First-principles data

crystal & symmetry & system & functional & result \\
\hline
HfO$_2$ (hafnium oxide) & - & film, in (100) orientation,, about 8 Å thick & DFT (PBE) & electron affinity 3.03 eV \\
hexagonal Bi$_3$Zr$_5$As & P6$_3$/mcm, #193 & - & r2SCAN meta-GGA & density of states within about 0.4 eV of the Fermi level 0.572 states/eV per atom \\
monoclinic HfSeTe & P2/m, #10 & - & PET-OMAD-S+D3(BJ) (machine-learned potential) & volume 24.7 Å³ per atom \\
monoclinic Ge$_3$Si$_5$C$_5$Sn$_3$ & Pm, #6 & boron on the carbon site (site 5 of 5), 20% B & rev-vdW-DF2 & density of states within about 0.4 eV of the Fermi level 0.118 states/eV per atom \\